{"formula": "diamond cubic Si", "sg": "Fd-3m", "case": "interstitial Ta", "xc": "r2SCAN", "remark": "this charge state isn't settled", "dNN(Ta–Si) at q = +1 [Å]": 2.42}